Q: What does HSE06 on r2SCAN geometries give for an O atom (bonded to 2 In and 1 Zn at 1.91 to 2.11 Å) in am-InGaZnO$_4$ (quenched structure 4, no defects) (remark: such values missed their lab check; a learned potential made the glass)?
A: The ¹⁷O quadrupolar coupling constant C_Q is 3.54 MHz.

Q: What does LAK on r2SCAN geometries give for an O atom (bonded to 3 In and 1 Ga; 3.81 Å from the defect) at interstitial H (charge +1; as a hydroxyl; nearest metals Zn at 2.5 Å, Zn at 2.5 Å, Zn at 2.5 Å, Ga at 3.2 Å and Ga at 3.2 Å) in amorphous In-Ga-Zn oxide (In:Ga:Zn = 1:2:1) (remark: such values missed their lab check; a learned potential made the glass)?
A: The ¹⁷O quadrupolar coupling constant C_Q is -2.82 MHz.